amorphous Al2O3 surface with an OH density of 7.2 nm⁻², MoCl5 adsorbed on a full inhibitor layer of butyl(dimethylamino)dimethylsilane (bound by SiMe2(nBu)(NMe2) + H* → SiC6H15* + C2H7N; 2.7 per nm²), less one molecule per cell,, cell footprint 1.11 nm² | optB88-vdW//r2SCAN+rVV10 (remark: not checked against measurements; one patch of a glass that a learned potential made; the reference layer relaxed to a lower form; the slab has a lower form) | molecular adsorption energy (negative if bound): -1.28 eV
amorphous SiO2 surface with an OH density of 4.1 nm⁻², tricarbonyl(trimethylenemethane)ruthenium adsorbed on a full inhibitor layer of pivalic acid (bound by tBuCOOH + OH* → C5H9O2* + H2O; 2.8 per nm²), less one molecule per cell,, cell footprint 1.45 nm² | HSE06-D3(BJ)//r2SCAN+rVV10 (remark: not checked against measurements; one patch of a glass that a learned potential made; the slab has a lower form) | molecular adsorption energy (negative if bound): -0.75 eV
bare TiN(100), bis(ethylcyclopentadienyl)ruthenium adsorbed on a full inhibitor layer of benzotriazole (bound by benzotriazole → C6H4N3* + ½ H2; 5.0 per nm²), less one molecule per cell,, 1.78 nm² cell | r2SCAN+rVV10 (remark: not checked against measurements) | molecular adsorption energy (negative if bound): -0.68 eV
non-crystalline Si3N4 with 4.3 surface NH2 and 4.3 surface NH per square nanometer, methoxo(methyl)bis(methylcyclopentadienyl)hafnium adsorbed on a full inhibitor layer of acetic acid (bound by AcOH + NH2* → C2H3O2* + NH3; 4.3 per nm²), cell footprint 1.16 nm² | r2SCAN+rVV10 (remark: not checked against measurements; one patch of a glass that a learned potential made; the slab has a lower form) | molecular adsorption energy (negative if bound): -0.86 eV
amorphous HfO2 with 6.7 OH per nm², tetrakis(dimethylamido)hafnium adsorbed on a full inhibitor layer of acetylacetone (enol) (bound by Hacac + OH* → C5H7O2* + H2O; 3.3 per nm²), 1.19 nm² cell | rev-vdW-DF2//r2SCAN+rVV10 (remark: not checked against measurements; one patch of a glass that a learned potential made) | molecular adsorption energy (negative if bound): -0.64 eV
bare Ru(0001) surface, TiCl4 adsorbed on a full inhibitor layer of bis(dimethylamino)dimethylsilane (bound by SiMe2(NMe2)2 → SiC6H17N2* + ½ H2; 1.9 per nm²), cell footprint 1.57 nm² | r2SCAN+rVV10 (remark: not checked against measurements; it binds more strongly between the inhibitors; the adsorbed precursor is ionized, so this holds only at about one per cell) | molecular adsorption energy (negative if bound): -1.00 eV
bare W(110) surface, Mo(CO)6 adsorbed on a full inhibitor layer of butyltrihydroxysilane (bound by Si(nBu)(OH)3 → SiC4H11O3* + ½ H2; 5.4 per nm²), less one molecule per cell,, cell footprint 1.48 nm² | rev-vdW-DF2//r2SCAN+rVV10 (remark: not checked against measurements; the reference layer relaxed to a lower form) | molecular adsorption energy (negative if bound): -0.48 eV